At the r2SCAN+rVV10 level, ScIrSn (space group No. 62) shows a ν_NQR of the highest-frequency ⁴⁵Sc line of 4.91 MHz. At the r2SCAN+rVV10 level, Y2ScSi2 (space group P4/mbm) shows a ν_NQR of the highest-frequency ⁴⁵Sc line of 3.00 MHz.